Calculated properties

zinc blende gallium monoarsenide, Ta_Ga defect, charge +1, spin 1/2, about D2d symmetry, nucleus: As with 3 Ga at 2.48 to 2.50 Å and 1 Ta at 2.50 Å, 2.5 Å from the atom with the most spin, mean of 4 alike by PBEsol on HSE06 geometries => eQV_zz/h at the ⁷⁵As nucleus -77.5 MHz, integrated spin magnetization in the atom's Voronoi volume 0.016 electrons